Simulation summary

MgSe (space group R3m), +3% uniaxial strain along [1-100], other dimensions held | revTPSS | theoretical direct band gap: 2.708 eV; vs lab value: unstrained MgSe (zinc blende, F-43m): band gap 4.05 eV (300 K)
K₃Zn₂F₇ (space group I4/mmm, No. 139) | HSE06 | theoretical direct band gap: 7.988 eV